DFT results

Within DFT (PBEsol), ordered Ba₀.₅Sr₀.₅In₀.₂₅Ga₀.₇₅Al (space group I4mm) is found to have a volume per atom of 26.5 Å^3/atom.
Within GW (G0W0 from HSE06), In₄Ga₂P₃As₃ (space group P3m1) (under 4 GPa) is found to have a computed bandgap energy of 1.27 eV.
Within DFT (r2SCAN), TaMo₂S₂Se₄ (space group P3m1) is found to have a density of states within about 0.2 eV of the Fermi energy of 0.453 states/eV per atom.
Within DFT (PBEsol), Y3HfZr2P6 (space group C2/m) is found to have a volume per atom of 19.6 Å^3/atom.